First-principles data

At the PBEsol on HSE06 geometries level, a Pt-on-Ga substitution in zinc-blende gallium monoarsenide (charge -2, spin 1/2, about Cs symmetry, nucleus: As with 4 Ga at 2.45 to 2.47 Å, 6.1 Å from the atom with the most spin, mean of 2 alike) (remark: the isotropic part lacks core polarization; in a test radical the isotropic part was over 25% off the all-electron value) shows an A_iso(⁷⁵As) of 48.0 MHz and a ⁷⁵As dipolar hyperfine coupling A_dip (A∥ = A_iso + 2A_dip) of 9.00 MHz.